Computed values

When Ag₂HgSiTe₂Se₂ in No. 5 is calculated with r²SCANh, the calculated least direct gap is 1.30 eV, the calculated band gap with spin-orbit coupling is 1.17 eV, the density is 6.21 g/cm³ and the energy above competing phases is 57 meV/atom.
When wurtzite ZnTe (wavelength: 248) is calculated with HSE06, the refractive index at 248 nm on HSE06's bands is 3.27 and the birefringence at 248 nm on HSE06's bands is 0.026.
When MgZr₄O₉ in No. 12 is calculated with r2SCAN, the free path beyond which half of the heat is carried at 300 K by the Boltzmann equation in r2SCAN is 23.2 nm, the mean lattice thermal conductivity with one isotope of each element at 300 K by the Boltzmann equation in r2SCAN is 6.55 W/(m K) and the share of the heat-carrying phonons' scattering that is by four-phonon collisions at 300 K by the Boltzmann equation in r2SCAN is 4.8 %.
When 10H-SiC in No. 156 is calculated with derived from AMSET without the carriers' screening of phonons (r²SCAN's bands fitted to HSE06's, with spin-orbit coupling), and from the phonons' Boltzmann equation (r²SCAN), the peak figure of merit with holes at 600 K for the lattice scaled from 300 K is 0.0063.